DFT results

[HSE06] MgSO4 (Pmn21), neutral O vacancy (site 1 of 3), 24-atom cell: mean outward shift of the defect site's first shell of neighbours = -0.144 Å, largest shift of a host atom = 0.264 Å
[r2SCAN] (001) NbNi₂ surface (I4/mmm, tetragonal), 7.8 Å slab: mean distance to the nearest neighbour = 2.543 Å, distance between the film's outermost nuclei = 6.343 Å, shortest distance between two atoms = 2.542 Å
[PET-OMat-S (machine-learned potential)] Ni2Cu4Al (R3m): volume = 12 Å³/atom
[r²SCAN+rVV10] (110) TiTaWRu surface (P4mm, tetragonal), 13.3 Å slab: density of states within about 0.2 eV of the Fermi level = 0.809 states/eV per atom
[MS-B86bl] Y₅N (R3̄m, rhombohedral), P on the N site, substituted fraction x = 1/4: density of states within about 0.4 eV of the Fermi level = 1.166 states/eV per atom
[HSEsol] (101) Hf₄InSn surface (P4/mcc, tetragonal), 4.3 Å slab (remark: doubtful: it includes the strain energy of another functional's geometry): surface energy = 1.7 J/m2
[PET-OMat-S (machine-learned potential)] TiCu2 (P63/mmc): volume = 14 Å³/atom
[MACE-MPA-0 (machine-learned potential)] (100) InGaNSb surface (Pmn2₁, orthorhombic), 7.6 Å slab: surface energy = 0.3 J/m2
[r2SCAN] Ag₂La₄HgSn (Pmmm, orthorhombic), Sb on the Sn site, substituted fraction x = 1/4: substitution energy = -0.7 eV
[HSE06] CaGe2O5 (P-1), Ag substituting for Ge (site 3 of 3), 1 in 8: lattice constant a = 5.321 Å, lattice constant b = 5.670 Å, lattice constant c = 6.966 Å, mean distance from the doped site to its 4 nearest neighbours = 2.010 Å, change in volume per atom = 1.204 %
[LDA] Nb2CuCS2 (P3m1), W substituting for Nb (3-fold site), 1 in 8: density of states within about 0.4 eV of the Fermi level = 0.292 states/eV per atom
[r²SCAN+D3(BJ)-ATM] (101̄0) Ti₆N₂O surface (P3̄1m, trigonal), 4.5 Å slab: density of states within about 0.2 eV of the Fermi level = 0.700 states/eV per atom
[r²SCAN+D3(BJ)] WVS₄ (P3̄m1, trigonal), Cr on the vanadium site, substituted fraction x = 1/6: density of states within about 0.4 eV of the Fermi level = 0.179 states/eV per atom, spin polarisation near the Fermi level = -61.34 %, net spin moment of the cell = 4.843 μB, largest spin moment on one atom = 2.019 μB
[SevenNet-l3i5 (machine-learned potential)] LaRhGe (I41md): volume = 23 Å³/atom
[PBEsol] BaPb₂PdO₄ (I4/mmm, tetragonal): energy of formation = -1.1 eV/atom
[TM] (001) MoAl₄ surface (I4/m, tetragonal), 10.5 Å slab: work function = 4.5 eV
[PBEsol] Hf₂B₃C (Imm2, orthorhombic): volume = 9 Å³/atom
[rev-vdW-DF2] Sr₂HfSnO₆ (P2₁/c, monoclinic), Nb on the Hf site, substituted fraction x = 1/4: net spin moment of the cell = 1.001 μB, largest spin moment on one atom = 0.748 μB
[HSE06] (110) Ce₂Si₇ surface (Cmmm, orthorhombic), 22.8 Å slab (remark: doubtful: it includes the strain energy of another functional's geometry): surface energy = 1.1 J/m2
[r2SCAN] (001) Hf₂CrN₃ surface (I4/mmm, tetragonal), 13.1 Å slab: surface energy = 1.1 J/m2
[HSE06] Ca3RhGa3Ge2 (P-62m): density of states within about 0.4 eV of the Fermi level = 0.395 states/eV per atom
[r²SCAN+SOC] YRh2As2 (P4/nmm), (100) surface, 8.3 Å film: density of states within about 0.2 eV of the Fermi level = 0.495 states/eV per atom
[r2SCAN] TiMoC (R3m): energy of formation = -0.5 eV/atom
[HSE06] GaAl₇As₄Sb₄ (R3, rhombohedral), neutral vacancy on the Al sublattice (site 2 of 3), 32-atom supercell: calculated widest gap near the Fermi level = 0.595 eV, calculated gap between filled and empty levels = 0.000 eV